DFT results

(100)-oriented Ni$_5$Sn surface (Cmmm), 3.7 Å film by BEEF-vdW → work function 4.8 eV
(110)-oriented Pt$_4$Ni$_5$ surface (C2/m), 10.0 Å film by r²SCAN → work function 4.9 eV